{"compound": "a-In–Ga–Zn–O with cation ratio In:Ga:Zn = 1:1:2", "system": "O atom (bonded to 2 Ga and 1 Zn; 2.76 Å from the defect) at an O vacancy holding one H (charge -1; as H on metal; the missing O was bonded to 1 Ga and 2 Zn; nearest metals Zn at 1.6 Å, Ga at 1.7 Å, Zn at 2.1 Å, Zn at 3.2 Å and Ga at 3.3 Å)", "method": "r2SCAN", "remark": "not checked against measurements; a learned potential made the glass; it may ionize in a larger cell; metals trap two of the electrons, and in HSE06 such forms are almost never as stable as charge +1; without the cell's charged background, about 0.2 eV higher per unit of positive charge; with the core hole its sign may differ", "initial-state chemical shift of the O 1s binding energy from its mean in the defect-free film [eV]": 0.14, "ΔE_B(O 1s, initial state) with respect to the same site in the defect-free cell [eV]": -0.19}